Computed values

CsRbMg2SbP [P-3m1] by PET-OMat-S (machine-learned potential) => bulk modulus 22 GPa